Q: What does optB86b-vdW on r²SCAN geometries give for K on Ni's site in Ni3Si in Pm-3m (rich limits set by the pure elements or spontaneous vacancies, ignoring other compounds) (remark: not checked against measurements)?
A: The defect formation energy of dissolved K, Ni-rich chemical potentials, bulk K reference is 6.29 eV and the defect formation energy of dissolved K, Si-rich chemical potentials, bulk K reference is 5.69 eV.

Task: estimate the HSE06 on r²SCAN geometries result for α-Ga2O3 (R-3c) with Sn at 6.25% of the Ga positions and a dopant density of 2.6 × 10²¹ /cm³ (neutral dopants in a periodic supercell, undoped r2SCAN lattice parameters, without SOC) (remark: not checked against measurements).
Answer: carrier group velocity at the Fermi surface divided by that of the pristine host band, corrected for the array's zone folding 1.02, fraction of spectral weight remaining in the unfolded band at the Fermi surface (FS) 79 %, Sn character of the band at the Fermi surface 18 % and replaced-atom character of the undoped band at the Fermi surface 3.2 %

Task: estimate the ωB97X-D3(BJ) result for the reactant complex for gas-phase oxidative addition of CH3OH to Pt(CH3)2(CO) to give PtH(CH3O)(CH3)2(CO) (multiplicity: singlet).
Answer: oxygen–hydrogen distance for the bond that the reaction cleaves 0.97 Å, Mayer bond order of the reaction's scissile O–H bond 0.95, Pt–O distance (bond formed in the reaction) 2.25 Å, bond order (Mayer) of the Pt–O bond formed on going from reactants to products 0.21, Pt–H distance (bond formed in the reaction) 2.63 Å and bond order (Mayer) of the Pt–H bond formed on going from reactants to products 0.00

Task: estimate the r²SCAN result for Cd_Zn substitutional defect at a 30° Shockley partial with Te core in zinc telluride (ZnTe) in F-43m (b = 1/6⟨112⟩, ξ ∥ ⟨110⟩, slip plane (111), lowest-energy core configuration found, one defect every 17.3 Å along the line).
Answer: d_min(Cd–X) in bulk, X = any neighboring atom, charge state 0 2.79 Å, q_Löwdin(Cd), bulk, defect charge 0 1.19 e and relaxation volume in the bulk, charge state 0 12.2 Å³